Calculated properties

r2SCAN+rVV10 predicts that Bi$_{2}$CaMgSr (Cmc2$_{1}$) has a volume of 32.6 Å³/atom.
r2SCAN+rVV10 predicts that NiO$_{6}$SrTe (P312) has a total magnetic moment per atom of 0.00 μB/atom.
r²SCAN gives Pr6MoO12 (R-3) a formation energy from the elements of -3.32 eV atom⁻¹.
Experiment gives HfO2 (amorphous) a band gap of 5.7 eV (electron energy loss spectroscopy). HSE06 gives tetragonal hafnium dioxide a calculated E$_{gap}$ of 6.34 eV.
r2SCAN+rVV10 gives a (101) slab of CuS$_{3}$SrY (Pnma) an ionization potential of 4.71 eV.
r²SCAN gives Cu7Ge3 (C2/m) an ω$_{p}$,mid/ω$_{p}$,max (principal values) of 0.98, a flat-surface solar absorptance of 24 %, a T$_{vis}$ (daylight, 10 nm thick film) of 26 %, a −Re(ε)/Im(ε) at a wavelength of 633 nm of 0.94, a spectral reflectance at 633 nm of 72 % and a difference in reflectivity between polarization directions at a wavelength of 633 nm of 1 points.
Experiment gives SiTe (amorphous) an optical gap of 1.24 eV (mobility edge to mobility edge transition, pump-probe reflectivity). optB86b-vdW gives SiTe (silicon monotelluride) (Cmc2$_{1}$) a calculated E$_{gap}$ of 0.35 eV.
AMSET (r2SCAN's bands fitted to HSE06's, with spin-orbit coupling) gives AgI$_{4}$Rb$_{5}$ (I4/mmm) a μ$_{h}$ (AMSET, 300 K) of 0.97 cm² V⁻¹ s⁻¹, a Seebeck coefficient calculated with AMSET at room temperature and a hole concentration of 10¹⁹ cm⁻³ of 557 μV K⁻¹, a hole mobility μ$_{h}$ at room temperature along the second-highest-mobility axis (AMSET) of 1 cm² V⁻¹ s⁻¹, a Fröhlich scattering rate for holes in the pristine material at room temperature of 449.2 per ps, a fraction of hole scattering due to polar phonons in the pure crystal at room temperature of 97 % and a p-type conductivity at p = 10¹⁹ cm⁻³ and 300 K (AMSET) of 3 S/cm.
r²SCAN predicts that a (10$\bar{1}$1) slab of CInZr$_{2}$ MAX phase has a specific surface energy of 1.89 J/m².
r²SCAN predicts that C$_{9}$Zr$_{10}$ (C2/c) has a total magnetic moment per atom of 0.00 μB/atom.
anisotropic Eliashberg theory in r2SCAN predicts that Ti8ON7 (Fm-3m) has an anisotropic Eliashberg T$_{c}$ (r2SCAN, with any spin-orbit correction) of 8.8 K.
r²SCAN predicts that N$_{2}$Zr$_{5}$ (C2/m) has a density of 6.63 g/cm3, a decomposition energy (negative if stable) of 31 meV atom⁻¹, a cohesive energy (E$_{coh}$) of 6.58 eV atom⁻¹ and a DOS(E$_{F}$) of 0.75 per eV per atom.
r2SCAN+rVV10 gives GePtS (Pca2$_{1}$) a compression modulus of 154 GPa.
r²SCAN predicts that Hg8Pb3 (P-1) has a volume of 27.7 Å³/atom.
HSE06 predicts that KCuS (Pnma) has a calculated minimum vertical gap between the valence and conduction bands of 3.09 eV, a density of 2.46 g/cm3 and a decomposition energy (negative if stable) of -42 meV atom⁻¹.
r2SCAN, Reuss's bound at 300 K gives BErNiRh$_{2}$ (P4/mmm) a r2SCAN Reuss-averaged bulk modulus at room temperature of 184.7 GPa.
r²SCAN predicts that Ni$_{5}$Sc (P6/mmm) has a density of 7.50 g/cm3, a decomposition energy (negative if stable) of 14 meV atom⁻¹, a cohesive energy (E$_{coh}$) of 4.81 eV atom⁻¹ and a DOS(E$_{F}$) of 0.71 per eV per atom.
HSE06 predicts that Ca$_{3}$GaN$_{3}$ (P6$_{3}$/m) has a HSE06 BTE lattice thermal conductivity κ$_{L}$ in the best-conducting direction at room temperature of 8.42 W/(m·K) and an increase in lattice thermal conductivity on isotopic purification at room temperature (HSE06) of 1.1 %.
AMSET without the carriers' screening of phonons (r2SCAN's bands fitted to HSE06's, with spin-orbit coupling) predicts that As$_{3}$Rb$_{2}$ (Fmmm) has a polar optical phonon (POP) fraction of intrinsic electron scattering at 600 K of 95 %, an n-type power factor anisotropy at 600 K (AMSET, best-axis peak over worst-axis value at the same doping) of 2.0, a peak n-type thermoelectric power factor S²σ at 600 K along the most favorable axis, from AMSET of 5.5 μW/(cm K²), an electrical conductivity at an electron concentration of 10¹⁹ cm⁻³ and 600 K (AMSET) of 3 S/cm and an electron drift mobility μ computed using AMSET at a carrier density of 10¹⁹ cm⁻³ and 600 K of 2 cm² V⁻¹ s⁻¹.
r2SCAN+rVV10 predicts that AsBiSc$_{2}$ (P6$_{3}$/mmc) has an ω$_{p}$,mid/ω$_{p}$,max (principal values) of 1, a flat-surface solar absorptance of 56 %, a T$_{vis}$ (daylight, 10 nm thick film) of 27 %, a −Re(ε)/Im(ε) at a wavelength of 1064 nm of 0.00, a spectral reflectance at 1064 nm of 48 % and a difference in reflectivity between polarization directions at a wavelength of 1064 nm of 1 points.
r²SCAN gives a (100) slab of GaHo$_{4}$S$_{3}$ (Pm$\bar{3}$m) a specific surface energy of 0.81 J/m².
r2SCAN+rVV10 gives Sr3LaNb3O12 (R3) a modulus of rigidity (G) of 65 GPa and an E of 167 GPa.
r²SCAN predicts that langasite-type Ge$_{2}$La$_{3}$O$_{14}$SbZn$_{3}$ has a formation energy from the elements of -2.44 eV atom⁻¹.
r²SCAN predicts that rhombohedral aluminium carbide has a lattice thermal conductivity κ$_{a}$ at room temperature from r2SCAN BTE calculations of 28.52 W/(m·K), a b-axis lattice thermal conductivity at room temperature from the Boltzmann transport equation with r2SCAN of 28.52 W/(m·K), a phonon thermal conductivity along the c axis at room temperature from r2SCAN Boltzmann transport calculations of 28.22 W/(m·K), a phonon mean free path at which the normalized cumulative κ$_{L}$ reaches 0.5 (BTE with r2SCAN, T = 300 K) of 53.9 nm, an average lattice thermal conductivity κ$_{L}$ at room temperature without isotope scattering (Boltzmann transport equation, r2SCAN) of 28.47 W/(m·K) and a relative weight of four-phonon processes in the scattering of heat-conducting phonons at room temperature (r2SCAN Boltzmann transport) of 4.0 %.
r²SCAN gives a (110) slab of SrGe$_{2}$ (strontium digermanide) (I4$_{1}$/amd) a WF of 3.44 eV.
r²SCAN predicts that DyTiFe5Co6 (Imm2) has a modulus of rigidity (G) of 64 GPa and an E of 170 GPa.
HSEsol predicts that CuCdAlTe3 (C2221) has a volume of 29.0 Å³/atom.
r²SCAN predicts that PbZr2O2 (I4/mmm) has a formation energy from the elements of -2.29 eV atom⁻¹.
Measurements on ZrO2 (cubic, Fm-3m) find a bulk modulus of 239 GPa (film, nanostructure, nanocrystalline, 5-10 nm grains, stabilizer-free, derived from indentation, nanoindentation). r2SCAN+rVV10 gives cubic ZrO2 (Fm-3m) a compression modulus of 262 GPa.
Boltzmann equation in r2SCAN gives CuF$_{6}$V (P$\bar{1}$) (remark: without scattering by spins) a maximum-to-minimum directional phonon thermal conductivity ratio at room temperature from the r²SCAN functional of 2.99, a κ$_{lat}$ along the lowest-conductivity axis (T = 300 K, r²SCAN) of 2.05 W/(m·K) and a mean κ$_{lat}$ at room temperature obtained by solving the phonon Boltzmann equation with r2SCAN force constants of 4.09 W/(m·K).
r2SCAN+DMFT at 600 K with a fixed double counting, paramagnetic, with an assumed rate for phonons gives Fe$_{3}$Ga$_{2}$ (R$\bar{3}$m) a DMFT resistivity in the paramagnetic state at 600 K of 158 micro-ohm cm.
HSE06 gives GaAlTe2 (P-6m2) a HSE06 conduction-band complexity factor of 3.5, a HSE06 electron effective mass along the lightest direction of 0.35 m0, a m$_{e}$* (HSE06, heaviest direction) of 0.99 m0, a smallest HSE06 direct gap between the first and second conduction bands near the band edge of 0.23 eV, an assured electron complexity factor (HSE06) of 3.5 and an assured m*$_{DOS}$,e (HSE06) of 1.03 m0.